Task: estimate the CCSD(T)//ωB97X-D3(BJ) result for the gas-phase dissociation Nb(NtBu) → Nb + NtBu (remark: not checked against measurements; some of this molecule's thresholds have a large triples correction).
Answer: bond dissociation energy (BDE) at 0 K 5.54 eV

Task: estimate the ωB97M-V//ωB97X-D3(BJ) result for the gas-phase dissociation InMe(OMe)⁺ → InMe⁺ + OCH3 (remark: not checked against measurements).
Answer: E_diss at 0 K 2.63 eV

Q: What does ωB97M-V/C-PCM//B3LYP-D4 give for Si–O scission in SiO2 by F⁻(aq) with NH4⁺(aq) (cluster model: Si(OSiH3)(OH)2-OSiH3) (3 further explicit waters, etchant at 1 mol/L, its parts already together, associative path) (remark: this method missed its lab check)?
A: The ΔG‡(25 °C, largest rise from reactants or any earlier minimum) is 64.6 kJ/mol and the log10 of the Eyring rate constant per bond (s⁻¹) at 25 °C and 1 M preassociated etchant is 1.5.

Task: estimate the r2SCAN meta-GGA result for H interstitial in amorphous In-Zn-O (In:Zn = 1:3) (charge +1, as a hydroxyl whose O is bonded to Zn at 1.94 Å, In at 2.06 Å, with the next O 1.66 Å from H) (remark: a learned potential made the glass; this method's wavenumbers just missed their lab check).
Answer: O-H stretching frequency in the harmonic approximation 3018 1/cm, r(O–H) 0.999 angstrom and QTAIM charge of H 0.62 e

Q: What does transition-state theory on optB88-vdW//r²SCAN+rVV10 give for the reaction [C5H7O2]* + Ru(EtCp)2 → EtCp* + [C5H7O2]Ru(EtCp)* (Ru(EtCp)2 = bis(ethylcyclopentadienyl)ruthenium) at a full inhibitor layer of acetylacetone (enol) (bound by Hacac → C5H7O2* + ½ H2; 3.4 per nm²), less one molecule per cell, on bare TiN(100) surface (1.78 nm² cell, gas at 10 Pa) (remark: not checked against measurements; a structure isn't fully relaxed; from a constrained structure, not a true saddle; its electronic state is in doubt; the final products' energy is unknown; with estimated vibrations)?
A: The lg(r_net / s⁻¹) per site, competing pathways excluded, T = 150 °C is -47.2, the lg(r_net / s⁻¹) per site, competing pathways excluded, T = 250 °C is -38.3 and the lg(r_net / s⁻¹) per site, competing pathways excluded, T = 350 °C is -32.3.

Task: estimate the scalar-relativistic MP2 result for the isolated neutral He–Te diatomic system (lowest electronic state found, relative to the separate atoms) (remark: not checked against measurements).
Answer: E_int at R = 1.4 Å 4.115 eV, E_int at R = 1.5 Å 3.002 eV, E_int at R = 1.6 Å 2.331 eV, E_int at R = 1.8 Å 1.684 eV, E_int at R = 2 Å 1.190 eV and E_int at R = 2.2 Å 0.645 eV

Task: estimate the ωB97X-D3(BJ) result for gaseous GeMe2⁺ (doublet, cation of: dimethylgermanium).
Answer: centre-to-ligand Ge–C distance 1.932 angstrom and angle between two Ge–C bonds 119 deg

Task: estimate the r²SCAN+rVV10 result for a proton bound to O at the 180° domain wall on (100) in tetragonal PbTiO3 (with a and b clamped to SrTiO3, charge +1, defect at (0, 0.5, 0.5) of the non-polar parent's cell, one defect per 65 Å² of wall) (remark: not checked against measurements; uncorrected for its images' field, which can attract the wall).
Answer: binding energy of the defect to the domain wall, positive for attraction 0.208 eV and unsigned energy difference of the defect between the two domains 0.003 eV